Calculated properties

crystal	space group	case	functional	remark	result
monoclinic HfO2	P2_1/c	Mo at an interstitial site (Mo_i), charge -1, spin 1/2, about C1 symmetry, nucleus: Hf with 7 O at 2.03 to 2.26 Å, 3.59 Å from the atom with the most spin	DD-PBE0 on HSE06 geometries	-	N↑ − N↓ in the atom's Voronoi cell 0.005 electrons
diamond cubic Si	-	Sc at an interstitial site (Sc_i), charge +1, spin 1, about C3v symmetry, nucleus: Si with 4 Si at 2.31 to 2.44 Å and 1 Sc at 2.55 Å, 2.55 Å from the atom with the most spin	HSE	the ground state is unsure	N↑ − N↓ in the atom's Voronoi cell 0.055 electrons; integrated s spin density inside the atomic PAW sphere -0.001 electrons; site-projected net spin of p character (PAW sphere) 0.003 electrons; Nd↑ − Nd↓ in the atom's PAW sphere 0.006 electrons
alpha-quartz SiO2	-	F-As pair (F_i–As_Si), charge -1, spin 1/2, about C1 symmetry, nucleus: F with 1 As at 1.84 Å, part of the defect, 1.84 Å from the atom with the most spin	PBEsol on HSE06 geometries	this charge is never the stable one	N↑ − N↓ in the atom's Voronoi cell 0.089 electrons
β-Si3N4	-	H-Mg pair (H_i–Mg_Si), charge 0, spin 1/2, about Cs symmetry, nucleus: Si with 4 N at 1.72 to 1.74 Å, 1.74 Å from the atom with the most spin	r2SCAN on HSE06 geometries	-	N↑ − N↓ in the atom's Voronoi cell -0.002 electrons
4H-SiC	P63mc	Fe on Si's site, 4H polytype, charge -1, spin 5/2, on the hexagonal site of Si, about C3v symmetry, nucleus: Si with 4 C at 1.84 to 1.90 Å, 3.08 Å from the atom with the most spin, mean of 6 alike	PBEsol on HSE06 geometries	-	N↑ − N↓ in the atom's Voronoi cell 0.030 electrons
zinc-blende Si0.5Ge0.5	-	vacancy-B pair (V_Si–B_Ge), an ordered alloy, charge 0, spin 1/2, about Cs symmetry, nucleus: Ge with 3 Si at 2.41 to 2.48 Å, 3.69 Å from the atom with the most spin, mean of 2 alike	PBEsol on HSE06 geometries	-	N↑ − N↓ in the atom's Voronoi cell 0.048 electrons
Si2N2O	Cmc2_1	H-P pair (H_i–P_Si), charge +1, spin 1/2, about C1 symmetry, nucleus: Si with 1 O at 1.61 Å and 3 N at 1.71 to 1.78 Å, 2.88 Å from the atom with the most spin	HSE	this charge is never the stable one	N↑ − N↓ in the atom's Voronoi cell -0.001 electrons; site-projected net spin of p character (PAW sphere) -0.001 electrons